Simulation summary

When Ti₅Al₂C₃(0001) (R3̄m)/MoO₃(100) (Pnma) is calculated with r²SCAN+rVV10 with HSE06 band edges (remark: this method failed a lab check: a barrier's change between two metals on one substrate), the Schottky barrier height for electrons is 0.18 eV and the Schottky barrier height for holes is 3.02 eV.
We ran r²SCAN+rVV10 with HSE06 band edges on NiSi(001) (Pnma)/InSe(0001) (P6̄m2) (remark: this method failed a lab check: a barrier's change between two metals on one substrate) and found that its Schottky barrier height for electrons is -0.25 eV and its Schottky barrier height for holes is 1.35 eV.
We ran r²SCAN+rVV10 with HSE06 band edges on Cd(0001)/orthorhombic perovskite-type YAlO₃(100) and found that its Schottky barrier height for electrons is 3.08 eV.
When monolayer InSe on 1T-TaS2 is calculated with r²SCAN+rVV10 with HSE06 band edges (remark: this method failed a lab check: a barrier's change between two contacts, against spectra), the Schottky barrier height for electrons is 1.047 eV and the Schottky barrier height for holes is 1.365 eV.